Calculated properties

Task: estimate the PBE0@PBE result for antifluorite Na2S (#225) (+1.5% isotropic strain within the (110) plane).
Answer: calculated minimum direct band gap 4.085 eV

Q: What does HSE06 hybrid DFT give for ordered Sc0.5Al0.5N (#166) (-0.8% isotropic strain within the (0001) plane)?
A: The calculated minimum direct band gap is 3.910 eV.